When splitting of Si₃H₈* into SiH₃SiHSiH₃* and H* on Si-terminated RhSi(011) in the MnP structure type, indexed with b < a < c, precovered by 12.6 Si per square nanometre (1.58 nm² cell) is calculated with optB88-vdW//rev-vdW-DF2 (remark: not checked against measurements; the search may have missed a lower arrangement of the layer), the reaction energy for separately adsorbed reactants and products is -0.79 eV.
We ran DD-r2SCAN on the N(Si)–S(Si) pair in Si (in its lowest form at each charge) and found that its V_rel (q = 0) is -22.3 Å^3, its dE_f/dε for biaxial strain in the (001) plane, tension positive, q = 0 is 174 meV/%, its strain sensitivity of the defect formation energy under [110] uniaxial tensile stress, signed minimum over orientations (q = 0) is 9 meV/% and its strain derivative of the defect formation energy for uniaxial stress along [110] (tensile strain positive), charge state 0, maximum over defect orientations is 153 meV/%.
When ZrN [Fm3̄m] (in tension along [111], other stresses relaxed) is calculated with DFT-r2SCAN, the frequency of the softest non-translational phonon mode in a small supercell under 15% tensile strain (negative values denote imaginary modes) is 2.37 THz and the frequency of the softest non-translational phonon mode in a small supercell under 17.5% tensile strain (negative values denote imaginary modes) is 1.63 THz.
We ran r2SCAN+rVV10 on rev-vdW-DF2 geometries on an ordered monolayer of the carboxylic acid C3H6O2 (R-COOH → RCOO* + ½ H2, R = ethyl) on unmodified aluminum (111) (4.84 molecules per nm², 1 per cell) (remark: not checked against measurements; a thicker slab binds a little more weakly) and found that its grafting energy per molecule from the vapour onto the ungrafted surface (favourable when negative) is -1.98 eV.
When a P(O) center in beta-Ga₂O₃ [C2/m] (charge +1, at a 3-fold site of O, Cs symmetry, atom: the defect's P, with 1 O and 3 Ga as neighbours) is calculated with PBEsol at r2SCAN's lattice, the Einstein wavenumber ν̃_E in the stiffest direction with the remaining atoms held fixed is 470 1/cm.
We ran r2SCAN on HSE06 geometries on the Fe(Ga)–Li(Ga) pair in GaN (charge 0, spin 5/2, about C1 symmetry, nucleus: Ga with 4 N at 1.93 to 1.96 Å, 3.2 Å from the atom with the most spin) (remark: the ground state is unsure; may be spin-contaminated) and found that its ⁶⁹Ga quadrupolar coupling constant CQ is 10.1 MHz and its N↑ − N↓ in the atom's Voronoi cell is 0.020 electrons.
We ran LAK ΔSCF on r2SCAN geometries on a Zn atom (neighbours O at 2.03, 2.05, 2.07, 2.09 and 2.19 Å; nearest metal In at 2.85 Å) in amorphous In-Ga-Zn oxide (In:Ga:Zn = 2:1:3) (defect-free, quenched sample 6) (remark: not checked against measurements; a learned potential made the glass) and found that its Zn 2p core-level shift (CLS) from the mean Zn binding energy in the pristine film is -0.01 eV.
When a lone Co atom adsorbed on Au(111) with both in-plane lattice constants expanded by 1.5% is calculated with RPBE (remark: not checked against measurements), the minimum activation energy for surface diffusion by hopping is 0.079 eV and the activation barrier for atomic exchange between the adatom and the surface layer is 0.348 eV.
When a K(Zr) center in ordered Hf₀.₅Zr₀.₅O₂ [P1̄] (an ordered alloy) is calculated with r2SCAN with HSE06 band edges + a polaron self-interaction correction (remark: a charge may not be stable; the host's gap may be too narrow; the carriers probably lie mostly on the host's atoms), the (-2/-3) level relative to the valence band maximum is 1.82 eV and the (-2/-3) level's depth below the conduction band minimum is 3.56 eV.
When a surface Ti atom (bonded to 5 N, and to Cl of the adsorbate; 0.1 Å above the adsorbate-free surface's top heavy atom; one of 2 alike) beside reacted SOCl2 (split into OS (on Ti) and 2 × Cl (on Ti)) on bare TiN(100) (coverage 0.86 per nm²) is calculated with PBEsol ΔSCF on r2SCAN+rVV10 geometries (remark: its lab check passed, but had no case like this; its calibration, in a metal, may not carry over; other products may be lower), the Ti 2p3/2 binding energy (referenced to the Fermi level, calibrated to one measured line) is 455.25 eV.
When the encounter complex in the gas-phase protolytic reaction of Ti(CH₃)Cl₃ with N₂H₄ yielding Ti(NH₂NH)Cl₃ and CH₄ (singlet) is calculated with ωB97X-D3(BJ), the ΔS(298 K, 1 bar) relative to separated reactants is -158.7 J/(mol K) and the total Hirshfeld charge of the reactant 1 fragment is -0.23 e.
When the reaction O-H* + ZrCp(NMe2)3 → O-Zr(NMe2)3* + CpH (first ligand exchange) on α-cristobalite SiO2(101) with 4.9 single silanols per nm² (1.63 nm² cell) is calculated with rev-vdW-DF2//r2SCAN+rVV10 (remark: not checked against measurements; other bonds change too), the reaction energy from separated reactants to separated products is -1.91 eV and the energy of reaction with all products still adsorbed, relative to the isolated reactants is -1.49 eV.
We ran DFT-r2SCAN on N on O's site next to N on O's site in Cu2O [Pn-3m] (in its lowest form at each charge) (remark: the supercell may bias an open shell's anisotropy; not checked against measurements) and found that its min eig(Pij), elastic dipole tensor, q = -1, EF − E_VBM = 0 (positive for expansion) is -3.1 eV, its P2 (principal elastic dipole components ordered P1 ≤ P2 ≤ P3, positive = expansive), q = -1, EF = E_VBM is -1.9 eV and its most positive principal value of the elastic dipole tensor for charge state -1, Fermi level pinned at the VBM (positive for an expansive defect) is -1.9 eV.
We ran r2SCAN+rVV10 on rev-vdW-DF2 geometries on an ordered monolayer of the sulfonic acid C18H38O3S (R-SO3H → RSO3* + ½ H2, R = octadecyl) on bare RuAl(110) (3.19 molecules per nm², 2 per cell) (remark: not checked against measurements; r2SCAN+rVV10's magnetism here may be an artefact) and found that its grafting energy per molecule from the vapour onto the ungrafted surface (favourable when negative) is -3.18 eV and its WF of the uncoated surface is 4.82 eV.
We ran DFT-r2SCAN on an In atom (bonded to 5 O; 2.62 Å from the defect) at interstitial H (charge -1; as H on metal; nearest metals In at 1.8 Å, In at 2.6 Å, In at 2.9 Å, In at 3.0 Å and In at 3.1 Å) in amorphous In-Ga-Zn oxide (In:Ga:Zn = 10:1:1) (remark: such values missed their lab check, which had only other elements; a learned potential made the glass; the structure isn't a minimum in HSE06; usually not the lowest form at this charge) and found that its ¹¹⁵In NQCC (C_Q) is -162 MHz and its η (EFG) is 0.41.
We ran r2SCAN+rVV10 on a 6-atom Fe cluster on monolayer h-BN (unreacted with the surface) (remark: this method missed its lab check) and found that its energy of the heaped or upright form relative to the flat-lying form is -2.21 eV.